## (100)-oriented monoclinic ordered Hf0.5Ti0.5O2 surface [C2/m], film thickness 15.4 Å
DFT-PBE results
mean distance to the nearest neighbour: 1.955 Å
distance between the film's outermost nuclei: 13.70 Å
shortest distance between two atoms: 1.884 Å

## Ga4AlP5 [R3m], (11-20) surface, 3.8 Å film
DFT (LDA) results
calculated smallest direct gap: 2.053 eV

## orthorhombic FeTe2, substitutional Co impurity at the Fe site, x_Co = 25%
DFT (LDA) results
density of states within about 0.4 eV of the Fermi level: 0.579 states/eV per atom

## (001)-oriented monoclinic Al2Ge2O7 surface [C2/c], film thickness 9.1 Å
r2SCAN+rVV10 results
remark: doubtful: it includes the strain energy of another functional's geometry
surface energy: 1.49 J/m2

## tetragonal magnesium nickel oxide (MgNiO2) [P4/mmm]
rigid-ion Morse (force field) results
energy of mixing from MgO and NiO in the Fm-3m structure: 1.704 meV/atom

## monoclinic magnesium tin oxide (MgSn2O3) [P2_1/m], (010)-oriented surface, film thickness 4.0 Å
PBE0@PBE results
ionization energy: 5.88 eV

## IrO2 [P42/mnm], neutral O interstitial, 24-atom cell
SCAN results
density of states within about 0.4 eV of the Fermi level: 0.449 states/eV per atom

## (11-20)-oriented rhombohedral InAl4P3As2 surface [R3m], film thickness 4.0 Å
DFT-PBE results
surface energy: 0.57 J/m2